Computed values

[HSE06 ΔSCF on r²SCAN+rVV10 geometries] hydroxylated (0001) slab of hexagonal La2O3 (OH coverage: 10.0 nm⁻²), F atom (in ClF, which has no bond to the surface; bonded to Cl) of reacted ClF3 (split into ClF2 (on La) and F (on La)), adsorbed at an areal density of 0.83/nm² (remark: its lab check passed, but had no case like this; one of several forms of this termination; the surface is metastable, as it has a lower form; other products may be lower; a little less sure, as it converged slowly): core-level F 1s binding energy (from the vacuum level of the adsorbate-free surface, calibrated to one measured line) = 688.62 eV
[r²SCAN ΔSCF on r²SCAN+rVV10 geometries] unfunctionalized (10-10) face of ZnO in the wurtzite structure, F atom (in F5W; bonded to W; F-W 1.87 Å) of the adsorbed product of the step WF6 → WF5* + F*, adsorbed at an areal density of 0.75/nm² (remark: its lab check passed, but had no case like this; the product may have lower forms; less sure, as electrons probably drifted into a level that the hole pulls down): core-level F 1s binding energy (from the vacuum level of the adsorbate-free surface, calibrated to one measured line) = 690.22 eV